Calculations on Sn3Pb3Si2 [P3m1] with r2SCAN (remark: without LO-TO splitting) yield a highest Γ-point phonon frequency of 408 cm-1.
With PET-OMat-S (machine-learned potential), we obtain for monoclinic ordered ScTe0.5Se1.5 [#8] a volume of 23.1 Å³/atom.
Calculations on rhombohedral MnGe4SSe4 [#160] with HSE06 (remark: not the ground state) yield an electron band mass of 0.36 m_e.
Calculations on CoNi2Cu [P4/mmm] with r2SCAN yield an enthalpy of formation of 0.01 eV atom⁻¹.
Calculations on Ag2CaPbBr6 [R3] (on the lattice of Na2CaPbBr6) with PET-OMAD-S (machine-learned potential) (remark: without LO-TO splitting) yield a highest Γ-point phonon frequency of 160 cm-1.
Calculations on rhombohedral ZnRhF6 [#148] (+2.4% (0001) biaxial strain) with HISS yield a calculated E_gap of 3.49 eV.
With PBEsol, we obtain for molybdenum (uniaxially strained by +3% along [001]) a product of resistivity and electron mean free path in the ab plane of 6.015 10⁻¹⁶ Ω m², a ρ0 × λ (∥ c) of 5.998 10⁻¹⁶ Ω m², a ΔE vs. the undeformed cell of 17.75 meV/atom and a stress along the uniaxial loading direction (positive for tension) of 11.47 GPa.
With r2SCAN, we obtain for rhombohedral BeMg4S4Te [#160] a volume of 23.0 Å³/atom.
Calculations on monoclinic Mg4CoNiO6 [#12] with HSE03 yield a calculated E_gap of 4.02 eV.
Calculations on tetragonal Ni3Ga2Al [#123] with PBEsol yield an ab-plane electron-phonon resistivity at 300 K of 8.889 micro-ohm cm, a phonon contribution to the c-axis resistivity at 300 K of 10.16 micro-ohm cm, an electron-phonon mass enhancement parameter λ of 0.391 and a mean free path of electrons at 300 K of 10.76 nm.
Calculations on Mg6NiPtPd4 [I4/mmm] with r2SCAN yield a ρ_calc of 7.450 g/cm^3, an avg. NN distance rNN of 2.708 angstrom, a cell parameter a of 4.258 angstrom, a c-axis lattice parameter of 20.29 angstrom, an average bond length from Pt to its 12 closest atoms of 2.796 angstrom and an average bond length from Ni to its 12 closest atoms of 2.796 angstrom.
Calculations on trigonal HfNb2Te6 [#162] with SCAN+rVV10 yield a volume of 27.5 Å³/atom.